CuGaMg$_{3}$Y$_{3}$Zn [P3], neutral native Y interstitial, supercell of 27 atoms by hybrid DFT (HSE06) => electronic density of states near the Fermi level (within about 0.4 eV) 0.492 states/eV per atom
Co$_{3}$CuMgY [R3m] by DFT (LDA) => electronic density of states near the Fermi level (within about 0.4 eV) 0.997 states/eV per atom, spin polarization near the Fermi level -49.05 %, maximum site-projected spin moment 1.105 μ_B
AgBF$_{5}$ [P4/n] by DFT (r2SCAN) => electronic density of states near the Fermi level (within about 0.4 eV) 0.104 states/eV per atom
Ti4ZnAl11 [P4mm] by hybrid DFT (HSE06) => electronic density of states near the Fermi level (within about 0.4 eV) 0.268 states/eV per atom
Pd2AsTe [P21/c] by hybrid DFT (HSE06) => electronic density of states near the Fermi level (within about 0.4 eV) 0.371 states/eV per atom
Au$_{3}$GeMg$_{4}$ [C2/m] by DFT (r2SCAN) => electronic density of states near the Fermi level (within about 0.4 eV) 0.265 states/eV per atom
CoFeNiPt [P2/m] by DFT (r2SCAN) => electronic density of states near the Fermi level (within about 0.4 eV) 0.645 states/eV per atom, spin polarization near the Fermi level -60.03 %, maximum site-projected spin moment 3.203 μ_B
CoHfSn [P$\bar{6}$2c], neutral Co-on-Hf antisite, supercell of 36 atoms by DFT-PBEsol => electronic density of states near the Fermi level (within about 0.4 eV) 0.581 states/eV per atom, spin polarization near the Fermi level -6.49 %, net spin magnetic moment per cell 1.911 μ_B, maximum site-projected spin moment 1.433 μ_B
CaNb$_{3}$O$_{6}$ [Immm], Ta dopant on a Nb site (6-fold site), site fraction 1/12 by r2SCAN+D3(BJ)-ATM => electronic density of states near the Fermi level (within about 0.4 eV) 0.324 states/eV per atom
ordered ScSe$_{0.75}$S$_{0.25}$ [Cmmm], Cl dopant on a Se site (site 2 of 2), site fraction 1/12 by DFT (r2SCAN) => electronic density of states near the Fermi level (within about 0.4 eV) 0.508 states/eV per atom
In$_{3}$Pd$_{12}$Sn [P4/mmm] by GAM => electronic density of states near the Fermi level (within about 0.4 eV) 0.684 states/eV per atom
AgIn$_{2}$NiPd [P3m1] by DFT (r2SCAN) => electronic density of states near the Fermi level (within about 0.4 eV) 0.485 states/eV per atom